{"compound": "clean Rh(111) surface", "system": "surface Rh atom (bonded to 9 Rh, and to C of the adsorbate; 0.1 Å above the adsorbate-free surface's top heavy atom; one of 5 alike) beside the adsorbed product of the step Ru(dmbd)(CO)3 → Ru(dmbd)(CO)2* + CO* (dmbd = 2,3-dimethylbutadiene), surface coverage 1.01 nm⁻²", "method": "r2SCAN+rVV10", "remark": "the product may have lower forms", "shortest Rh–Rh bond length [angstrom]": 2.62, "length of the longest rhodium–rhodium bond [angstrom]": 2.73, "length of the Rh-C bond to the adsorbed species [angstrom]": 2.05}